mBEEF run on BaPtZn3 in I4mm, In substituting for Zn (5-fold site), 1 in 15 (remark: doubtful: it includes the strain energy of another functional's geometry) finished: energy of substitution = -0.3 eV
AM05 run on Ti2Pt9Zn in P4/mmm, neutral missing platinum atom (site 2 of 4), vs. pure elements, 24 atoms/cell (remark: doubtful: it includes the strain energy of another functional's geometry) finished: defect formation enthalpy ΔHf = 2.4 eV
DFT (PBEsol) run on Co3Ag2Cu2 in I4mm finished: cell volume per atom = 13 A^3/atom
DFT (r2SCAN) run on Mg14GaSn in P-6m2, neutral missing magnesium atom (next to 1 Ga, 10 Mg and 1 Sn), vs. pure elements, 32 atoms/cell finished: defect formation enthalpy ΔHf = 0.7 eV
DFT (r2SCAN) run on Rb4RhO5 in I4, substitutional nitrogen impurity at the oxygen site (site 1 of 2), 1 out of 15 finished: length of lattice vector a = 8.421 Å, c-axis length = 5.605 Å, average distance from the dopant site to its nearest neighbor = 1.663 Å, change in cell volume per atom = 0.479 %
DFT (PBEsol) run on Au2SiO3 in Cc finished: cell volume per atom = 14 A^3/atom
DFT (PBEsol) run on Cd4Se3Te in Amm2, neutral Cd vacancy (next to 4 Se), 32-atom cell finished: computed largest eigenvalue gap in the neighborhood of the Fermi level = 0.613 eV, computed electronic gap between occupied and empty levels = 0.000 eV
DFT (PBEsol) run on CeRhPb in P-62m, (10-10) surface plane, 6.5 Å slab finished: E_surf = 1.2 J m-2